We ran SevenNet-0 (machine-learned potential) on the (1 0 0) CoFe surface (space group Cmmm, #65) (5.6 Å thin film) and found that its specific surface energy is 2.7 J/m².
We ran PET-OMAD-S (machine-learned potential) on the (1 1 0) CuAlTe2 surface (space group I-42d, #122) (8.6 Å thin film) and found that its specific surface energy is 0.4 J/m².
When the (0 1 0) monoclinic HfO2 surface (5.2 Å thin film) is calculated with GGA-PBE (remark: doubtful: it includes the strain energy of another functional's geometry), the specific surface energy is 2.5 J/m².
When the (0 1 0) Al3Ga3As4Sb2 surface (space group Cm, #8) (6.3 Å thin film) is calculated with SevenNet-0 (machine-learned potential), the specific surface energy is 0.6 J/m².
We ran SevenNet-l3i5+D3(BJ) (machine-learned potential) on the (0 0 1) ScAlO3 surface (space group C2/m, #12) (11.5 Å thin film) and found that its specific surface energy is 1.9 J/m².
We ran SevenNet-l3i5 (machine-learned potential) on the (1 0 0) PtCdPb surface (space group P4/nmm, #129) (9.5 Å thin film) and found that its specific surface energy is 0.4 J/m².
We ran GGA-PBEsol on the (1 1 0) MnFe2Ni3 surface (space group Pmmm, #47) (4.0 Å thin film) and found that its specific surface energy is 2.4 J/m².
When the (1 0 0) rutile VO2 surface (11.3 Å thin film) is calculated with r²SCAN (remark: doubtful: it includes the strain energy of another functional's geometry), the specific surface energy is 0.7 J/m².